{"compound": "K2NiF4-type MgRb₂F₄", "method": "r2SCAN+rVV10", "formation energy per atom [eV atom⁻¹]": -3.4}
{"compound": "K3H2", "space_group": "P-3m1", "method": "rev-vdW-DF2", "formation energy per atom [eV atom⁻¹]": -0.2}